Calculated properties

crystal  method  remark  result
PtSb(101̄1) (P6₃/mmc)/InGaSb₂(001) (P4̄m2) [zincblende (100)] interface  r2SCAN+rVV10  this method failed a lab check: work of separation  work of separation 1.72 J/m²
MgSe(100) (Fm3̄m)/LaCuOSe(102) (P4/nmm) interface  r2SCAN+rVV10  -  work of separation 1.12 J/m²; shortest distance across 1.99 Å; interface dipole 0.36 eV
CaWO₄(001) (I4₁/a)/HfSe₃(001) (P2₁/m) interface  r2SCAN+rVV10  -  work of separation 0.31 J/m²; shortest distance across 3.14 Å; interface dipole 0.36 eV
HfZrO₄(101) (P1̄) [baddeleyite (-101)]/MgGeN₂(100) (Pna2₁) interface  r2SCAN+rVV10  -  work of separation 2.25 J/m²; shortest distance across 1.82 Å; interface dipole 0.38 eV
NiAl(110) (Pm3̄m)/PbTe(110) (Fm3̄m) interface  r2SCAN+rVV10  this method failed a lab check: work of separation  work of separation 1.00 J/m²
NiS(112̄0) (R3m)/SnSe(010) (Cmcm) interface  r2SCAN+rVV10  this method failed a lab check: work of separation  work of separation 0.54 J/m²
Co₂AlSi₂(011̄1) (P3̄m1)/LiAlSi(100) (F4̄3m) interface  r2SCAN+rVV10  this method failed a lab check: work of separation  work of separation 2.46 J/m²
GaPO₄(0001) (P3₁21)/WS₂(0001) (P6₃/mmc) interface  r2SCAN+rVV10  -  work of separation 0.02 J/m²; shortest distance across 2.57 Å; interface dipole 1.18 eV
Ir(001) on Ta3N5(011) (pseudobrookite structure)  r2SCAN+rVV10  this method failed its lab check  work of separation 2.37 J/m²; work of adhesion (at most twice the metal's surface energy) 2.37 J/m²; contact angle 109 degrees
ScAl₃(100) (Pm3̄m)/Cu₂ZnSiTe₄(001) (I4̄2m) interface  r2SCAN+rVV10  this method failed a lab check: work of separation  work of separation 1.42 J/m²
Ga(010)/ZrO₂(001) (baddeleyite structure) interface  r2SCAN+rVV10  this method failed a lab check: a work of adhesion's change between two substrates  work of separation 0.91 J/m²; work of adhesion (at most twice the metal's surface energy) 0.91 J/m²; contact angle 108 degrees
TiC(100) (Fm3̄m)/ScAuSn(100) (F4̄3m) interface  r2SCAN+rVV10  this method failed a lab check: work of separation  work of separation 1.46 J/m²
I41/a HfGeO4(001) on Fd-3m Y2Ti2O7(100)  r2SCAN+rVV10  -  work of separation 1.91 J/m²; shortest distance across 2.04 Å; interface dipole 0.24 eV
LaTe(100) (Fm3̄m)/InGaO₃(101̄2) (P6₃/mmc) interface  r2SCAN+rVV10  this method failed a lab check: work of separation  work of separation 2.39 J/m²
Rh(100) (Fm3̄m)/InGaO₃(112̄0) (P6₃/mmc) interface  r2SCAN+rVV10  this method failed a lab check: work of separation  work of separation 2.09 J/m²
Cu₃Au(111) (Pm3̄m)/La₂O₂Se(0001) (P3̄m1) interface  r2SCAN+rVV10  this method failed a lab check: work of separation  work of separation 0.98 J/m²
Ca₃V₂O₈(100) (C2/m)/K₂HgO₂(110) (I4/mmm) interface  r2SCAN+rVV10  -  work of separation 0.82 J/m²; shortest distance across 2.26 Å; interface dipole 0.97 eV
Cu(001)/ZnO(101̄0) (wurtzite type) interface  r2SCAN+rVV10  this method failed a lab check: a work of adhesion's change between two substrates  work of separation 1.72 J/m²; work of adhesion (at most twice the metal's surface energy) 1.72 J/m²; contact angle 99 degrees
Ga₂AsP(001) (P4̄m2) [zincblende (100)]/TiO₂(112) (I4₁/amd) interface  r2SCAN+rVV10  -  work of separation 0.67 J/m²; shortest distance across 1.96 Å; interface dipole -0.50 eV
Mo₃Al₂C(100) (P4₁32)/MgGeAs₂(110) (I4̄2d) interface  r2SCAN+rVV10  this method failed a lab check: work of separation  work of separation 2.18 J/m²
Pnma SnSe(100) on P42/nmc HfO2(100)  r2SCAN+rVV10  -  work of separation 0.77 J/m²; shortest distance across 2.29 Å; interface dipole 0.51 eV
bilayer of VS₂  r2SCAN+rVV10  this method failed a lab check: work of separation  work of separation 0.323 J/m²
CoPt(001) (P4/mmm)/PbSe(100) (Fm3̄m) interface  r2SCAN+rVV10  this method failed a lab check: work of separation  work of separation 1.82 J/m²
SrPd₂(100) (Fd3̄m)/ZrSiS(001) (P4/nmm) interface  r2SCAN+rVV10  -  work of separation 1.46 J/m²; shortest distance across 2.36 Å; contact potential -0.99 eV
Ir(111)/Ni₂Si(210) (Co2Si type) interface  r2SCAN+rVV10  this method failed its lab check  work of separation 4.25 J/m²; work of adhesion (at most twice the metal's surface energy) 4.25 J/m²; contact angle 62 degrees
Ga(010)/MoC(101̄0) (tungsten carbide type) interface  r2SCAN+rVV10  -  work of separation 2.67 J/m²; contact angle 0 degrees; spacing 1.72 Å
AgMg(110)/Ni₂Si(210) (Co2Si type) interface  r2SCAN+rVV10  -  work of separation 2.68 J/m²; work of adhesion (at most twice the metal's surface energy) 2.18 J/m²; contact angle 0 degrees; spacing 2.01 Å
I4/mcm Mo5Ge3(101) on Cm B4C(010)  r2SCAN+rVV10  this method failed a lab check: work of separation  work of separation 3.77 J/m²
Cd(0001)/MoO₂(010) (tugarinovite type) interface  r2SCAN+rVV10  this method failed its lab check  work of separation 0.67 J/m²; work of adhesion (at most twice the metal's surface energy) 0.67 J/m²
YH₂(111) (Fm3̄m)/NbIr₃(111) (Pm3̄m) interface  r2SCAN+rVV10  -  work of separation 2.89 J/m²; shortest distance across 1.71 Å; contact potential -2.35 eV
CdTe(100) (F4̄3m)/RbAlF₄(100) (P4/mbm) interface  r2SCAN+rVV10  -  work of separation 0.33 J/m²; shortest distance across 2.42 Å; interface dipole 1.39 eV
Pnma CaH2(011) on F-43m AlAs(110)  r2SCAN+rVV10  -  work of separation 1.62 J/m²; shortest distance across 1.71 Å; interface dipole -1.72 eV